Computed values

1. BaHCl2 [P2/m, monoclinic]: PBEsol average high-frequency dielectric constant 3.156, polarization-averaged long-wavelength refractive index 1.777
2. ZrHf2S2Se4 [C2/m, monoclinic], nanosheet, 1-layer slab: r²SCAN+D3(BJ) ionization potential (IP) 6.09 eV
3. TiMgN2(11-20) slab [R-3m, rhombohedral], 7.5 Å slab: PBEsol ionization potential (IP) 4.17 eV
4. ZnHgC4N4Se4 [P1, triclinic], neutral missing carbon atom, 28-site supercell: PBEsol (remark: doubtful: it relaxed to a cell whose proportions differ from the given one's by over 8%) calculated maximum gap around the Fermi energy 0.661 eV, calculated energy gap between occupied and unoccupied states 0.397 eV
5. Pb3CaGe2O8 [C2, monoclinic]: r2SCAN me* 1.28 m₀
6. α-ThCl4: PBEsol calculated min. direct gap 3.746 eV
7. Ir2Fe(1 0 0) slab [C2/m, monoclinic], 14.0 Å slab: PBEsol (remark: not the ground state) density of states within about 0.2 eV of the Fermi energy 1.203 states/eV per atom, spin polarization near EF 3.51 %, maximum spin magnetic moment on a single atom 2.244 μ_B
8. Ag2PdY3(11-20) slab [P-3m1, trigonal], 10.0 Å slab: HSEsol (remark: doubtful: it includes the strain energy of another functional's geometry) E_surf 1.11 J m-2
9. V3WMo4 [P4/mmm], neutral W vacancy, 32-atom cell, from the pure elements: r2SCAN defect formation enthalpy ΔHf 3.93 eV
10. Na2TcI6 [R-3]: rVV10 frequency of the lowest Γ-point optical mode (negative values denote imaginary frequencies) 29.82 cm-1
11. Ni2CoMgN [P2/m, monoclinic], oxygen atom occupying a nitrogen lattice site, 1-in-6 replacement: PBEsol+DMFT highest long-lived on-site d-electron moment in the paramagnetic (PM) phase 0.912 μ_B, largest instantaneous d-electron local moment 1.531 μ_B
12. Rh6NbZr [P63/mmc, hexagonal], neutral missing zirconium atom, vs. pure elements, 48 atoms/cell: HSE06 (remark: doubtful: it includes the strain energy of another functional's geometry) defect formation enthalpy ΔHf 6.21 eV
13. MnFe2 [Fmmm], (001) surface, 17.9 Å film: MEAM (force field) E_surf 2.31 J m-2
14. HgKRbTe [F-43m, cubic], lithium atom occupying a potassium lattice site, 1-in-8 replacement: BLYP+D3 ΔE_sub 0.74 eV
15. InTa4(0 0 1) slab [I4/m, tetragonal], 6.9 Å slab: r2SCAN WF 3.66 eV
16. Ni4PtFe2(0 1 0) slab [Cm, monoclinic], 3.9 Å slab: PBEsol magnetic moment 1.34 μB per atom
17. MoVC(11-20) slab [P3m1, trigonal], 7.4 Å slab: r2SCAN mean nearest-neighbor separation 2.008 Å, height difference between the highest and lowest nuclei in the film 6.068 Å, minimum interatomic distance 1.936 Å
18. Sn2S3, neutral missing sulfur atom (4-fold site) in a sheet, 30-site supercell: TPSS calculated maximum gap around the Fermi energy 0.678 eV, calculated energy gap between occupied and unoccupied states 0.678 eV
19. RbBS2 [R-3c], (10-10) surface, 7.6 Å film: r2SCAN E_surf 0.28 J m-2
20. Co6MnP4 [P-6m2, hexagonal]: WC density of states within about 0.4 eV of the Fermi energy 0.611 states/eV per atom, spin polarization near EF -26.54 %, maximum spin magnetic moment on a single atom 3.487 μ_B
21. CdCuAgSiS4 [I-4, tetragonal], thallium atom occupying a cadmium lattice site, 1-in-4 replacement: PBEsol ΔE_sub 1.14 eV
22. InAg3La3 [P-1, triclinic], lead atom occupying a silver lattice site (next to 1 Ag, 1 In and 7 La), 1-in-12 replacement: r2SCAN density of states within about 0.4 eV of the Fermi energy 1.010 states/eV per atom
23. Ti5W3Si8 [Pmm2, orthorhombic], neutral missing titanium atom (site 3 of 3), vs. pure elements, 32 atoms/cell: BEEF-vdW (remark: doubtful: it includes the strain energy of another functional's geometry) defect formation enthalpy ΔHf 2.62 eV
24. RhMgSr2O6 [I4/m, tetragonal]: r2SCAN (remark: not the ground state) unit-cell edge length a 5.530 Å, c-axis length 7.949 Å, ρ 5.443 g/cm^3, mean nearest-neighbor separation 2.066 Å, minimum interatomic distance 1.915 Å